DFT results

- MnPt2Al (P4/mmm), (110) surface, 16.1 Å film: LDA (remark: not the ground state; doubtful: it includes the strain energy of another functional's geometry) surface formation energy 2.01 J m⁻²
- MgPtIn (I4mm), (100) surface, 13.9 Å film: HSE06 calculated band-gap energy 0.00 eV
- Hf₄ZnC₂Sb (No. 187), neutral Hf vacancy defect (Vac_Hf) (site 2 of 2), supercell of 32 atoms: r2SCAN mean density of states in a window of roughly ±0.4 eV centred on E_F 0.435 states/eV per atom
- AuSn (No. 62): r2SCAN formation energy -0.10 eV per atom; vs measured: AuSn (Δ, P63/mmc): formation enthalpy = -30.45 kJ/mol (273 K)
- avogadrite (KBF₄) (No. 62), (100) face, 8.6 Å slab: rev-vdW-DF2 electron affinity (EA) 1.37 eV
- HgZn₃SeTe₃ (No. 156), Sb substituting for Te (Sb_Te) (next to 1 Hg and 3 Zn), substitution level 1/12: r2SCAN unit cell dimension a 4.287 Å, c 14.34 Å, mean dopant-site bond length (CN = 4) 2.592 Å, relative change in mean atomic volume -0.650 %
- β-GaS, Re substituting for Ga (Re_Ga), substitution level 1/16: r2SCAN+D3(BJ) unit cell dimension a 3.586 Å, c 15.40 Å, mean dopant-site bond length (CN = 4) 2.311 Å, relative change in mean atomic volume -0.338 %
- L12 ZrRh3 (Pm-3m): PBEsol+DMFT maximum PM-phase persistent d-shell moment 0.051 μ_B, maximum short-time (τ = 0) d-shell moment 1.248 μ_B
- SrCa₅S₆ (No. 12), (010) face, 6.0 Å slab: r2SCAN+D3(BJ)-ATM ionization potential 4.21 eV
- Mg₃Y₃PdCu₂ (No. 189), (101̄0) face, 12.8 Å slab: PBEsol surface formation energy 1.25 J m⁻²
- Mn₄Fe₃Ni₅ (No. 8), Al substituting for Ni (Al_Ni) (site 5 of 5), substitution level 1/15: r2SCAN (remark: not the ground state) substitutional energy -0.32 eV
- NaPd₃Ge₂ (No. 74): HSE03 mean density of states in a window of roughly ±0.4 eV centred on E_F 0.195 states/eV per atom
- D022 NbPd₃, Al substituting for Nb (Al_Nb), substitution level 1/9: r2SCAN unit cell dimension a 3.906 Å, c 7.968 Å, mean dopant-site bond length (CN = 12) 2.780 Å, relative change in mean atomic volume -0.477 %
- Ta₂Mo₂CN (No. 164), (112̄0) face, 9.3 Å slab: PBEsol surface formation energy 3.07 J m⁻²
- Ta₄Cr, (100) surface slab, ~7 Å slab cut parallel to {210} of the cubic parent structure, with Hf occupying the outermost Ta sites: r2SCAN mean density of states in a window of roughly ±0.2 eV centred on E_F 1.232 states/eV per atom
- Au₂AgZn, (110) surface slab, ≈10-Å-thick layer: r2SCAN (remark: doubtful) mean density of states in a window of roughly ±0.2 eV centred on E_F 0.215 states/eV per atom